Compound; Symmetry; Case; Functional; Remark; Result
Ta4WCr; P4/mmm; -; HSE; -; volume 16.6 Å^3/atom
PNO; #24; -; GGA-PBEsol; doubtful: two programs disagree under PBEsol; "lattice thermal conductivity (κxx + κyy + κzz)/3 at 300 K 48.77 W/m·K; lattice thermal conductivity (κxx + κyy + κzz)/3 at 300 K with one isotope per element 48.83 W/m·K"
RbNaLiH3; #44; -; GGA-PBEsol; -; static dielectric constant κ 13.5
La3InS; #221; -; M06-SX; -; computed energy gap 0.00 eV
CaCd2ZnS4; #160; -; PET-MAD-S 1.6 (machine-learned potential); -; min. optical phonon freq. at Γ (imag. as negative) 24.13 1/cm
cubic antiperovskite Sr3GeO; -; -; GGA-PBEsol; -; max. Γ phonon freq. (computed cell) 356.1 1/cm
PtNiSi; P3m1; +3.6% uniaxial strain along [1-100]; HSEsol; -; volume 12.9 Å^3/atom
ZnIn2SnSb4; I-42m; -; LDA; -; volume 31.9 Å^3/atom